First-principles data

Q: What does GGA-PBE give for BeHgZn₂Te₄ (C2) (remark: doubtful: it includes the strain energy of another functional's geometry)?
A: The energy relative to the Pmm2 ordering with 29% unlike pairs is 1.088 meV per atom.